First-principles data

r2SCAN meta-GGA run on MgGeTeO6 (space group P42nm), neutral O vacancy, O-rich finished: energy of formation = 2.79 eV
r2SCAN meta-GGA run on PtIn(11-1) surface (space group C2/m) finished: E_surf = 1.07 J/m²
DFT (PBEsol) run on ZrVP (space group Pnma) finished: ΔEf = -1.21 eV atom⁻¹
r2SCAN meta-GGA run on BaPt2In3 (space group Cmcm) finished: ΔEf = -0.69 eV atom⁻¹
r2SCAN meta-GGA run on Hf2Zr3N4 (space group C2/m), neutral vacant nitrogen site, N-rich chemical potentials finished: energy of formation = 3.65 eV
r2SCAN meta-GGA run on Lu2W3O12 (space group Pbcn), interstitial N (remark: with one O atom pushed out of its site) finished: binding energy for single-N insertion = -3.56 eV, volume change on inserting one N atom = -1.0 Å3
HSE06 hybrid DFT run on KLiZnS2 (space group I-4m2) finished: computed minimum direct band gap = 3.72 eV
r2SCAN+U+rVV10 run on ZnMnTeO6 (space group P312) finished: modulus of elasticity in shear = 70 GPa, tensile modulus = 184 GPa